Calculated properties

Formula  Symmetry  Case  Theory  Remark  Specific surface energy [J m-2]
CsAgBr2  P4/nmm, no. 129  (001)-oriented surface, 10.1 Å thick film  PET-MAD-S 1.6 (machine-learned potential)  -  0.10
Zr6C2O  Pnnm, no. 58  (010)-oriented surface, 11.3 Å thick film  r2SCAN  -  2.26
WSi2C3  Imm2, no. 44  (010)-oriented surface, 4.8 Å thick film  r2SCAN  -  1.56
Sc2PtSn  P21/m  (010) surface, 4.4 Å film  r2SCAN+SOC  doubtful: it includes the strain energy of another functional's geometry  1.31
LaRu2GeSi  I4mm, no. 107  (100)-oriented surface, 8.5 Å thick film  PET-MAD-S 1.6 (machine-learned potential)  -  1.93
CrB-type YGe  Cmcm, no. 63  (100)-oriented surface, 8.5 Å thick film  MACE-MPA-0 (machine-learned potential)  -  1.38
Ti2PdN  R-3m  (11-20) surface, 5.9 Å film  HSE06  doubtful: it includes the strain energy of another functional's geometry  2.11
ZrPdAg  P63/mmc  (11-20) surface, 7.1 Å film  r2SCAN+D3(BJ)+SOC  doubtful: it includes the strain energy of another functional's geometry  1.82
PdNi4Cu4  I4/mmm  (100) surface, 7.6 Å film  r2SCAN+rVV10  -  2.25
Bi2AsTe  R-3m, no. 166  (10-10)-oriented surface, 5.2 Å thick film  r2SCAN+SOC  doubtful: it includes the strain energy of another functional's geometry  0.24
Mg2Ir3Sb  P-3m1, no. 164  (10-10)-oriented surface, 15.3 Å thick film  HISS  doubtful: it includes the strain energy of another functional's geometry  1.69
ordered Mg0.6Hg0.4Se  I-4m2, no. 119  (100)-oriented surface, 8.5 Å thick film  HISS  doubtful: it includes the strain energy of another functional's geometry  0.37
CoCuAl  P21/m  (100) surface, 7.7 Å film  r2SCAN+rVV10  doubtful: it includes the strain energy of another functional's geometry  2.13
Ta2NbC3  Cmcm  (001) surface, 8.9 Å film  r2SCAN  -  1.63
Mg2MnGaN4  Pmn2_1, no. 31  (010)-oriented surface, 11.4 Å thick film  WC  doubtful: it includes the strain energy of another functional's geometry  1.39
TiAuAl  P-6m2, no. 187  (11-20)-oriented surface, 6.5 Å thick film  r2SCAN  -  1.79
HfPd4In3  I4/mmm, no. 139  (100)-oriented surface, 9.3 Å thick film  SevenNet-0 (machine-learned potential)  -  0.81
TlCuZrSe3  Cmcm, no. 63  (110)-oriented surface, 7.4 Å thick film  MACE-MPA-0 (machine-learned potential)  -  0.31
RuBiSb  P21/c  (010) surface, 13.6 Å film  AM05  doubtful: it includes the strain energy of another functional's geometry  1.12
KScRu2O6  Imm2, no. 44  (100)-oriented surface, 11.3 Å thick film  BEEF-vdW  doubtful: it includes the strain energy of another functional's geometry  0.92
LaNiCuAl2  P4/nmm, no. 129  (100)-oriented surface, 6.3 Å thick film  r2SCAN  -  1.34
K2PbSeTe  P2_1/m, no. 11  (010)-oriented surface, 13.5 Å thick film  r2SCAN  -  0.24
TiTa2Ge2  P4/mbm  (100) surface, 6.7 Å film  PBEsol  -  2.66
Ir3Ga2Al  P4/mmm, no. 123  (101)-oriented surface, 8.6 Å thick film  optB88-vdW  doubtful: it includes the strain energy of another functional's geometry  2.26